Simulation summary

When the etch step (*CH2)SiF2(CH3) + HF(g) + NH3(g) → *CH3 + NH3(g) + SiF3(CH3)(g) (HF breaking the last Si-C back bond, with NH3 as the proton's relay) on (101)-oriented α-cristobalite SiO2 with 4.9 single surface silanol groups per square nanometer (supercell cross-section 1.63 nm²) is calculated with rev-vdW-DF2//r2SCAN+rVV10 (remark: r2SCAN+rVV10 missed its lab check on barriers; a higher saddle may lie on the way; the saddle covers only a later part of the step), the transition-state energy (relative to the separated reactants) is 0.04 eV.

We ran scalar-relativistic LDA on a two-atom system of uncharged Ru and Cd in free space (collision: head-on, energy: CM frame, electronic state: lowest found) (remark: not checked against measurements) and found that its distance of closest approach (at 1000 eV) is 0.698 Å and its distance of closest approach (at 3000 eV) is 0.501 Å.

When the aqueous oxidation of the Si-Ge bond of Si(GeH3)(OH)2-GeH3 (a cluster model of SiGe) by H2O2 (3 further explicit waters, etchant at 1 mol/L, multistep oxidation) is calculated with ωB97M-V/SMD//B3LYP-D4 (remark: this method missed its lab check; the change with temperature is unreliable; ωB97M-V's barriers for Ge and SiGe are far above those from measured etch rates), the Gibbs energy barrier at 80 °C (largest rise from the reactants or any minimum reached first) is 111.2 kJ/mol and the log10 of the Eyring rate per bond in s⁻¹ (80 °C, 1 mol/L of etchant) is -3.6.

When a two-atom system of uncharged Si and Mo in free space (spin-polarized (unrestricted), lowest state found) is calculated with scalar-relativistic MP2 (remark: unlike r2SCAN's), the net number of unpaired spins (0.25 Å apart) is 0.00, the net number of unpaired spins (0.3 Å apart) is 0.00, the net number of unpaired spins (0.35 Å apart) is 0.00, the net number of unpaired spins (1.1 Å apart) is 0.00, the net number of unpaired spins (1.4 Å apart) is 2 and the net number of unpaired spins (1.5 Å apart) is 2.